DFT results

1. trigonal ordered Si0.25Ge0.75 in P3m1: LAK theoretical smallest direct gap 0.765 eV
2. GaAlP2 in P3m1: GGA-PBE volume 20.9 Å³ per atom
3. tetragonal KCuNbN2 in P-4m2, under biaxial strain of +1.6% in the (100) plane, other dimensions fixed: GGA-PBEsol mean distance to the nearest neighbour 2.224 Å, shortest distance from K to its first shell of neighbours 2.899 Å, longest distance from K to its first shell of neighbours 3.168 Å
4. WMoS3Se in P3m1: optB88-vdW hole mass (harmonic mean over directions) 0.790 m_e